DFT results

When Tl3Ce3HfS8 (R-3m) is calculated with r2SCAN+rVV10, the m$_e$* in the ab plane is 0.58 m_0 and the effective mass of electrons along the crystallographic c axis is 3.5 m_0.